Calculated properties

Nb5Rh4Pt (P4/mmm) | DFT (r2SCAN) | mean Bader basin volume (Nb): 13.5 Å³ | mean Bader basin volume (Rh): 17.6 Å³ | mean Bader basin volume (Pt): 19.4 Å³